With hybrid DFT (HSE06), we obtain for AgCuHgGeS₄ (I4̄) an effective mass of electrons of 0.15 m0.